DFT results

## (11-20)-oriented AuGaS2 surface in R-3m, 3.6 Å thick film
r²SCAN+D3(BJ) results
E_surf: 0.3 J/m2

## ZrTa2Si2 in P4/mbm, W replacing Zr (W_Zr), sublattice concentration 1/6
r²SCAN+SOC results
substitution energy E_sub: 1.6 eV

## ordered Si2Se0.25S0.75 in Cm
rev-vdW-DF2 results
remark: doubtful: it relaxed to a cell whose proportions differ from the given one's by over 8%
bulk modulus B0: 38 GPa

## Ca2Ag5Zn5 in Pmmm, neutral Ca-on-Ag antisite (Ca_Ag) (next to 5 Ag, 3 Ca and 4 Zn), periodic cell with 24 atoms
HISS results
average DOS within approximately ±0.4 eV of the Fermi level: 0.347 states/eV per atom

## (001)-oriented Rb2SrSnTe4 surface in I-42m, 11.9 Å thick film
HSE06 hybrid DFT results
electron affinity: 3.9 eV

## La2ScPt4Al3 in P-4m2, neutral vacancy on the Pt sublattice (V_Pt) (site 3 of 3), periodic cell with 30 atoms
rev-vdW-DF2 results
average DOS within approximately ±0.4 eV of the Fermi level: 0.751 states/eV per atom

## Au2Al in I41/amd, neutral H interstitial, 30-atom cell
MS-B86bl results
average DOS within approximately ±0.4 eV of the Fermi level: 0.285 states/eV per atom

## Ba2Pd6SiP in R-3m, neutral interstitial C atom (C_i), 30-atom cell, chemical potentials of the pure elements
r²SCAN+SOC results
remark: doubtful: it includes the strain energy of another functional's geometry
E_f: 2.0 eV